{"compound": "Al4Co5Ti3", "space_group": "Pmm2, no. 25", "method": "DFT (PBEsol)", "density of states within about 0.4 eV of the Fermi energy [states/eV per atom]": 0.725, "spin polarization near the Fermi level [%]": -8.10, "highest spin magnetic moment among all atomic sites [μB]": 0.548}
{"compound": "NiAs-type SnIr", "space_group": "P63/mmc, no. 194", "method": "DFT (PBEsol)", "density of states within about 0.4 eV of the Fermi energy [states/eV per atom]": 0.449}
{"compound": "CrTiZr2S8", "space_group": "P-3m1, no. 164", "method": "r²SCAN+rVV10", "density of states within about 0.4 eV of the Fermi energy [states/eV per atom]": 0.221, "spin polarization near the Fermi level [%]": 55.03, "highest spin magnetic moment among all atomic sites [μB]": 2.894}
{"compound": "Mn2VTiS8", "space_group": "P-1, no. 2", "system": "P-1 chemical order, 67% hetero-pairs", "method": "r²SCAN+rVV10", "density of states within about 0.4 eV of the Fermi energy [states/eV per atom]": 0.272, "spin polarization near the Fermi level [%]": 71.91, "highest spin magnetic moment among all atomic sites [μB]": 3.141}
{"compound": "Pd10Au2SeS", "space_group": "I4/mmm", "system": "-1% uniaxial strain along [001]", "method": "DFT (PBEsol)", "density of states within about 0.4 eV of the Fermi energy [states/eV per atom]": 0.644, "strain energy Es [meV atom⁻¹]": 0.644, "uniaxial stress σ (positive in tension) [GPa]": -1.270}
{"compound": "AgCuTi", "space_group": "P6/mmm, no. 191", "method": "DFT (PBEsol)", "density of states within about 0.4 eV of the Fermi energy [states/eV per atom]": 0.741}
{"compound": "V2TiWS8", "space_group": "Pmm2", "method": "r2SCAN meta-GGA", "density of states within about 0.4 eV of the Fermi energy [states/eV per atom]": 0.345, "spin polarization near the Fermi level [%]": 26.23, "highest spin magnetic moment among all atomic sites [μB]": 0.875}
{"compound": "VNb2ZrN4", "space_group": "P2/m, no. 10", "system": "↑↓↑↓ spin stacking of (010) planes", "method": "DFT (PBEsol)", "density of states within about 0.4 eV of the Fermi energy [states/eV per atom]": 0.554, "highest spin magnetic moment among all atomic sites [μB]": 0.471}